DFT results

Compound  Space group  Theory  Result
Cu2Sr5  C2/c, monoclinic  r2SCAN  shortest Sr–Cu distance 3.15 angstrom
C3H3O3F4  C2/c, monoclinic  r²SCAN+rVV10  shortest H–O distance 0.97 angstrom; shortest C–O distance 1.23 angstrom; shortest C–F distance 1.34 angstrom
C8H6BrN3S  P21/c, monoclinic  r²SCAN+rVV10  shortest H–N distance 1.02 angstrom; shortest C–H distance 1.08 angstrom; shortest C–N distance 1.30 angstrom; NN C–C separation 1.38 angstrom; shortest C–S distance 1.74 angstrom; shortest C–Br distance 1.90 angstrom
GaAg2SbS4  Pmn21, orthorhombic  r2SCAN  shortest Ga–S distance 2.25 angstrom; shortest Sb–S distance 2.48 angstrom; shortest Ag–S distance 2.54 angstrom
gallium fluoride  Fd-3m, cubic  r2SCAN  shortest Ga–F distance 1.89 angstrom
LiOsCl6  C2/m  r²SCAN+rVV10  shortest Os–Cl distance 2.29 angstrom; shortest Li–Cl distance 2.45 angstrom
CaSc5Se6  C2/m  r2SCAN  shortest Sc–Se distance 2.71 angstrom; shortest Ca–Se distance 2.82 angstrom
TaSrF6  R-3m, rhombohedral  r2SCAN  shortest Ta–F distance 1.98 angstrom; shortest Sr–F distance 2.41 angstrom